Calculated properties

Crystal  Case  Functional  Remark  Reaction energy (to the separated products) [eV]
otherwise H-terminated Ge(001)-(2×1)  reaction Cl* + H* → HCl(g) (recombinative desorption) at neighbouring atoms of two dimers in one row (Ge-Cl and Sn-H), lateral cell area of 2.56 nm²  RPBE//r2SCAN+rVV10  not checked against measurements  1.24